Mo2HfTi2 (space group R-3m)
functional: r2SCAN+SOC
DOS within ~0.2 eV of EF: 1.080 states/eV per atom

Pt4VMnMo2 (space group Cmmm)
functional: BLYP+SOC
DOS within ~0.2 eV of EF: 0.876 states/eV per atom
largest on-site spin moment: 2.943 Bohr magnetons
maximum magnitude of the site-projected orbital moment: 0.029 Bohr magnetons

cubic perovskite FeBaO3, external pressure of 6 GPa
functional: rSCAN
DOS within ~0.2 eV of EF: 0.152 states/eV per atom
electron spin polarization in an energy window around EF: 37.41 %
largest on-site spin moment: 3.389 Bohr magnetons

A15 V3Ge (space group Pm-3n), -1.2% uniaxial strain parallel to [110]
functional: r2SCAN
DOS within ~0.2 eV of EF: 1.386 states/eV per atom
E(ε) − E(0): 0.701 meV atom⁻¹
uniaxial tensile stress (negative in compression): -1.664 GPa

Mo2W (space group P-1), (010)-plane biaxial strain: +3%
functional: LDA
DOS within ~0.2 eV of EF: 0.614 states/eV per atom

Ga4P3As (space group R-3m)
functional: SCAN+rVV10
DOS within ~0.2 eV of EF: 0.439 states/eV per atom

AgEuSeF (space group P4/nmm), +2% uniaxial strain parallel to [110]
functional: r2SCAN+SOC
DOS within ~0.2 eV of EF: 1.307 states/eV per atom
largest on-site spin moment: 6.517 Bohr magnetons
maximum magnitude of the site-projected orbital moment: 0.174 Bohr magnetons

Al3Rh2Mn (space group P4/mmm), (001)-plane biaxial strain: -0.75%
functional: revTPSS
DOS within ~0.2 eV of EF: 0.300 states/eV per atom
electron spin polarization in an energy window around EF: -1.92 %
largest on-site spin moment: 2.460 Bohr magnetons

CuBaSiGe2 (space group I4mm)
functional: r2SCAN
DOS within ~0.2 eV of EF: 0.183 states/eV per atom
orientationally averaged unscreened plasma frequency: 5.065 eV
intraband plasma energy for polarisation parallel to the basal plane: 5.993 eV
(ρλ)_avg over directions: 21.08 10⁻¹⁶ Ω m²
basal-plane ρλ: 15.65 10⁻¹⁶ Ω m²

ZnNbSc2 (space group P4/mmm), (100)-plane biaxial strain: -2.4%
functional: PBEsol
DOS within ~0.2 eV of EF: 0.894 states/eV per atom
average band velocity magnitude at EF: 3.013 10⁵ m/s
E(ε) − E(0): 11.32 meV atom⁻¹
average in-plane stress (tensile positive): -4.036 GPa

AlRh3 (space group Pm-3m)
functional: PBEsol
DOS within ~0.2 eV of EF: 0.957 states/eV per atom
average band velocity magnitude at EF: 3.269 10⁵ m/s
orientationally averaged unscreened plasma frequency: 5.326 eV
(ρλ)_avg over directions: 7.221 10⁻¹⁶ Ω m²

InB3Sb4 (space group R3m), external pressure of 10 GPa
functional: SCAN+rVV10
DOS within ~0.2 eV of EF: 0.262 states/eV per atom

CaPdPtGa2 (space group I-4m2), on the lattice of CaPdCuGa2
functional: r2SCAN-L
DOS within ~0.2 eV of EF: 0.494 states/eV per atom

LiO2 (space group Immm)
functional: optB88-vdW
DOS within ~0.2 eV of EF: 0.400 states/eV per atom

Cu3Ta (space group P4/mmm)
functional: PBEsol
DOS within ~0.2 eV of EF: 0.639 states/eV per atom
average band velocity magnitude at EF: 4.842 10⁵ m/s

InPt5 (space group P-62m)
functional: PBEsol
DOS within ~0.2 eV of EF: 1.063 states/eV per atom
orientationally averaged unscreened plasma frequency: 4.696 eV
intraband plasma energy for polarisation parallel to the basal plane: 4.778 eV
c-axis Drude plasma frequency: 4.526 eV
(ρλ)_avg over directions: 10.04 10⁻¹⁶ Ω m²
basal-plane ρλ: 10.25 10⁻¹⁶ Ω m²

NiPtCu2 (space group Pmmm)
functional: r2SCAN
remark: doubtful: the average over energy may be far from the value at the Fermi level itself, and can even change the other way
DOS within ~0.2 eV of EF: 1.130 states/eV per atom

B2 RuV
functional: PBEsol
DOS within ~0.2 eV of EF: 1.589 states/eV per atom
average band velocity magnitude at EF: 3.050 10⁵ m/s

VHf3CN3 (space group Pmmm), lattice fixed to that of Hf3TiCN3
functional: r2SCAN
remark: doubtful
DOS within ~0.2 eV of EF: 0.250 states/eV per atom
largest on-site spin moment: 2.157 Bohr magnetons

Ce3FeN (space group Pm-3m)
functional: r2SCAN
remark: not the ground state
DOS within ~0.2 eV of EF: 1.508 states/eV per atom
electron spin polarization in an energy window around EF: -11.81 %
largest on-site spin moment: 3.394 Bohr magnetons

AlAg2Sr (space group R3m), lattice fixed to that of SrAg2Zn
functional: HSE06
DOS within ~0.2 eV of EF: 0.448 states/eV per atom
average band velocity magnitude at EF: 7.370 10⁵ m/s

BaLuPd2P2 (space group P-3m1), on the lattice of BaLaPd2P2
functional: revTPSS
DOS within ~0.2 eV of EF: 0.233 states/eV per atom

InMn2Hf3 (space group Cmmm), lattice fixed to that of Hf3Ti2In
functional: r2SCAN
DOS within ~0.2 eV of EF: 0.779 states/eV per atom
electron spin polarization in an energy window around EF: -23.92 %
largest on-site spin moment: 3.970 Bohr magnetons

AlNb2 (space group I4/mmm), lattice fixed to that of Nb2In
functional: PBEsol+SOC
DOS within ~0.2 eV of EF: 1.094 states/eV per atom
average band velocity magnitude at EF: 2.893 10⁵ m/s

NbTiSr2O6 (space group I4/m), lattice fixed to that of Sr2AlNbO6
functional: HSE06
DOS within ~0.2 eV of EF: 0.157 states/eV per atom

ZnIr2Mo (space group P4/mmm)
functional: r2SCAN
DOS within ~0.2 eV of EF: 0.487 states/eV per atom
average band velocity magnitude at EF: 6.568 10⁵ m/s

FeSi2 (space group Fm-3m), +1.2% biaxial strain in the (001) plane
functional: HSE06
DOS within ~0.2 eV of EF: 0.666 states/eV per atom
average band velocity magnitude at EF: 5.432 10⁵ m/s
E(ε) − E(0): 1.950 meV atom⁻¹
average in-plane stress (tensile positive): 1.709 GPa

RuNb3CN3 (space group Pm)
functional: r2SCAN+SOC
DOS within ~0.2 eV of EF: 0.360 states/eV per atom

Au2Nb5Ta3 (space group Amm2), external pressure of 2 GPa
functional: vdW-DF-cx
DOS within ~0.2 eV of EF: 0.918 states/eV per atom

GaAlZn4Sr2Ge2 (space group Amm2)
functional: PBEsol+D3(BJ)
DOS within ~0.2 eV of EF: 0.245 states/eV per atom

VB3 (space group R-3m)
functional: vdW-DF
DOS within ~0.2 eV of EF: 0.466 states/eV per atom

Ga3Al2AsSb4 (space group R3m)
functional: LDA
DOS within ~0.2 eV of EF: 0.038 states/eV per atom